First-principles data

With DFT-r2SCAN, we obtain for tetragonal SrNiSn₃ (I4mm, no. 107) an electrical resistivity of a square nanowire 8 nm wide at 300 K (r2SCAN) of 40.7 micro-ohm cm.
With DFT-r2SCAN, we obtain for tetragonal LiBi (P4/mmm, no. 123) an electrical resistivity of a square nanowire 8 nm wide at 300 K (r2SCAN) of 14.3 micro-ohm cm.
With DFT-r2SCAN, we obtain for rock-salt scandium monoselenide (Fm3̄m, no. 225) an electrical resistivity of a square nanowire 8 nm wide at 300 K (r2SCAN) of 73.4 micro-ohm cm.
Calculations on tetragonal LaCuGa₃ (I4mm, no. 107) with DFT-r2SCAN yield an electrical resistivity of a square nanowire 8 nm wide at 300 K (r2SCAN) of 39.9 micro-ohm cm.
With DFT-r2SCAN, we obtain for RbZr3C2O2 (P3m1) an electrical resistivity of a square nanowire 8 nm wide at 300 K (r2SCAN) of 27.9 micro-ohm cm.
With DFT-r2SCAN, we obtain for tetragonal Pt₂BeZn (P4/mmm, no. 123) an electrical resistivity of a square nanowire 8 nm wide at 300 K (r2SCAN) of 12.6 micro-ohm cm.
With DFT-r2SCAN, we obtain for hexagonal Ca₃PdPt₂Cd₃ (P6̄2m, no. 189) an electrical resistivity of a square nanowire 8 nm wide at 300 K (r2SCAN) of 24.4 micro-ohm cm.
With DFT-r2SCAN, we obtain for trigonal CaMg₂PdAg₂ (P3̄m1, no. 164) an electrical resistivity of a square nanowire 8 nm wide at 300 K (r2SCAN) of 24.6 micro-ohm cm.
With DFT-r2SCAN, we obtain for tetragonal SrMg₃Zn (P4/nmm, no. 129) an electrical resistivity of a square nanowire 8 nm wide at 300 K (r2SCAN) of 15.2 micro-ohm cm.
Calculations on hexagonal Ru₂B₃ (P6₃/mmc, no. 194) with DFT-r2SCAN yield an electrical resistivity of a square nanowire 8 nm wide at 300 K (r2SCAN) of 13.4 micro-ohm cm.
With DFT-r2SCAN, we obtain for tetragonal LaRu₂SiP (I4mm, no. 107) an electrical resistivity of a square nanowire 8 nm wide at 300 K (r2SCAN) of 23.7 micro-ohm cm.
With DFT-r2SCAN, we obtain for rhombohedral Li₂YCu₂Si₂ (R3̄m, no. 166) an electrical resistivity of a square nanowire 8 nm wide at 300 K (r2SCAN) of 20.8 micro-ohm cm.
Calculations on CsCaPd2H4 (P4/mmm) with DFT-r2SCAN yield an electrical resistivity of a square nanowire 8 nm wide at 300 K (r2SCAN) of 9.2 micro-ohm cm.
With DFT-r2SCAN, we obtain for tetragonal lanthanum diiodide (LaI₂) (I4/mmm, no. 139) an electrical resistivity of a square nanowire 8 nm wide at 300 K (r2SCAN) of 59.5 micro-ohm cm.
Calculations on cubic Rh₂ZnIn (Fm3̄m, no. 225) with DFT-r2SCAN yield an electrical resistivity of a square nanowire 8 nm wide at 300 K (r2SCAN) of 21.8 micro-ohm cm.
With DFT-r2SCAN, we obtain for tetragonal SrIr₂GeSi (I4mm, no. 107) an electrical resistivity of a square nanowire 8 nm wide at 300 K (r2SCAN) of 26.7 micro-ohm cm.
With DFT-r2SCAN, we obtain for rhombohedral Ni₃InSnS₂ (R3̄m, no. 166) an electrical resistivity of a square nanowire 8 nm wide at 300 K (r2SCAN) of 32.6 micro-ohm cm.
With DFT-r2SCAN, we obtain for tetragonal SrAg₂Ge₂ (I4/mmm, no. 139) an electrical resistivity of a square nanowire 8 nm wide at 300 K (r2SCAN) of 22.4 micro-ohm cm.
With DFT-r2SCAN, we obtain for tetragonal Mg₂Pd₄Si (P4/mmm, no. 123) an electrical resistivity of a square nanowire 8 nm wide at 300 K (r2SCAN) of 18.4 micro-ohm cm.
Calculations on tetragonal TcOsAl₂ (P4/nmm, no. 129) with DFT-r2SCAN yield an electrical resistivity of a square nanowire 8 nm wide at 300 K (r2SCAN) of 38.0 micro-ohm cm.
Calculations on Sr3Al2Ge2 (Immm) with DFT-r2SCAN yield an electrical resistivity of a square nanowire 8 nm wide at 300 K (r2SCAN) of 56.5 micro-ohm cm.
Calculations on orthorhombic ScTiRuB₂ (Pmc2₁, no. 26) with DFT-r2SCAN yield an electrical resistivity of a square nanowire 8 nm wide at 300 K (r2SCAN) of 15.0 micro-ohm cm.
Calculations on trigonal NiPtInSb (P3m1, no. 156) with DFT-r2SCAN yield an electrical resistivity of a square nanowire 8 nm wide at 300 K (r2SCAN) of 14.5 micro-ohm cm.
With DFT-r2SCAN, we obtain for TaBeB (P-6m2) an electrical resistivity of a square nanowire 8 nm wide at 300 K (r2SCAN) of 74.8 micro-ohm cm.